DFT results

At the PW91 level, neutral V(O) (next to 4 Zn) in MgZnO₂ (space group P3m1, No. 156) (32-atom supercell, elemental reference states) (remark: doubtful: it includes the strain energy of another functional's geometry) shows a formation energy of 3.94 eV.
At the DFT (r2SCAN) level, a neutral As-on-P antisite (site 3 of 3) in GaAl5P3As3 (space group P3m1) (48-atom cell, from the pure elements) shows a formation energy of 0.22 eV.
At the WC level, a neutral Li vacancy in LiF (space group I4/mmm) (under +0.5% of biaxial strain in the (001) plane, 32-atom cell, F-rich) (remark: doubtful: it includes the strain energy of another functional's geometry) shows a formation energy of 0.92 eV.
According to DFT (PBE), neutral V(Si) (site 6 of 6) in Si₆CGe₅ (space group P3m1, No. 156) (36-atom supercell, elemental reference states) has a formation energy of 2.76 eV.
At the SevenNet-l3i5 (machine-learned potential) level, neutral Scᵢ in antiperovskite Sc₃SnC (35-atom supercell, elemental reference states) shows a formation energy of 2.86 eV.
According to DFT (LDA), neutral V(Hf) in HfTa₂ZrSi₄ (space group Pmm2, No. 25) (32-atom supercell, elemental reference states) has a formation energy of 2.70 eV.
At the PET-OMat-S (machine-learned potential) level, neutral Te(Ga) in a sheet of GaTe (36-site supercell, μ_Ga at the Ga-rich limit) shows a formation energy of 2.72 eV.
At the WC level, neutral V(Ga) (site 2 of 5) in InGa₅P₂As₄ (space group P3m1, No. 156) (36-atom supercell, elemental reference states) (remark: doubtful: it includes the strain energy of another functional's geometry) shows a formation energy of 2.97 eV.